Sn substituting for Nb (12-fold site) in Nb5Te4 (I4/m) (1 in 15) was studied in GGA-PBEsol, where its density of electronic states g(E) within roughly 0.4 eV on either side of the Fermi level equals 0.648 states/eV per atom.
Within MACE-MPA-0 (machine-learned potential), gallium-site tin (site 2 of 3) in ordered In0.5Ga0.375Al0.125Sb (No. 8) (1/6 substitution) is found to have a substitution energy of 0.52 eV.
Within DFT-LDA, a (010)-oriented Ga3NPSb surface (No. 8) (slab thickness = 7.5 Å) is found to have a calculated band gap E_g of 1.26 eV.
Within GGA-PBEsol, Hf5Pd3 (P4/mmm) is found to have a second-order elastic constant C33 of 182.3 GPa, a second-order elastic constant C44 of 69.78 GPa, a VRH Poisson's ratio of 0.346, a longitudinal sound speed in the polycrystalline material of 3.984 km s⁻¹, a polycrystalline shear wave velocity of 1.935 km s⁻¹ and a Debye temperature derived from elastic moduli of 244.3 K.
Fe3Ni3Pt8In2 (No. 42) was studied in HSE, where its calculated band gap E_g equals 0.00 eV.
Within r²SCAN, TaV2Ir3Rh3Co3 (No. 2) is found to have a volume per atom of 13.0 Å^3/atom.
The (100) surface of BaCaCdSb2 (Cmc21) (4.7 Å film) was studied in r²SCAN, where its γ_surf equals 0.70 J/m².
Within HSE, a neutral tellurium vacancy (site 3 of 4) in ordered Mg0.125Cd0.875Te (No. 42) (32-atom simulation cell, with respect to the elemental phases) is found to have a formation energy of 2.97 eV.